{"compound": "Ag1 In1 Te3 Zr1", "space_group": "P21/m", "system": "(0 1 0) slab, film thickness 8.2 Å", "method": "mBEEF", "CBM depth below vacuum [eV]": 4.40}
{"compound": "alpha-MoO3", "space_group": "Pnma", "method": "r²SCAN+rVV10", "calculated maximum gap around the Fermi energy [eV]": 2.316, "calculated gap between the highest occupied and lowest unoccupied levels [eV]": 2.316, "experimental value": "band gap = 2.9 eV (direct)"}
{"compound": "Au7 Pd1", "space_group": "Fm-3m", "system": "nickel-for-palladium substitution (Ni_Pd), site fraction 1/4", "method": "HSEsol", "density of states within about 0.4 eV of the Fermi energy [states/eV per atom]": 0.230}
{"compound": "HfZr2NbN4", "space_group": "R3m", "system": "(11-20) surface, 7.9 Å film", "method": "r²SCAN+SOC", "remark": "doubtful: it includes the strain energy of another functional's geometry", "specific surface energy [J/m2]": 2.67}
{"compound": "Ba1 Se4 Ti1 Zn1", "space_group": "P4/nbm", "system": "(1 0 1) slab, film thickness 9.6 Å", "method": "hybrid DFT (HSE06)", "specific surface energy [J/m2]": 0.41}
{"compound": "Ni7 P4 Sc3", "space_group": "C2/m", "system": "neutral scandium-site vacancy (V_Sc) (16-fold site), 28-atom host supercell", "method": "DFT (PBEsol)", "density of states within about 0.4 eV of the Fermi energy [states/eV per atom]": 0.607}
{"compound": "Ba3Co4Ge4", "space_group": "I-43m", "system": "neutral Ba vacancy, 33-atom cell, from the pure elements", "method": "DFT (PBEsol)", "defect formation enthalpy ΔHf [eV]": 2.22}
{"compound": "Co1 La4 Te2", "space_group": "I4/mmm", "method": "vdW-DF3-opt1", "density of states within about 0.2 eV of the Fermi energy [states/eV per atom]": 0.808}